Computed values

Formula, Space group, Theory, Energy required to release solid sulfur (RPA) [eV per S atom]
CuHg2AlS4, I-4, the RPA on a reaction (on r2SCAN's orbitals), 0.36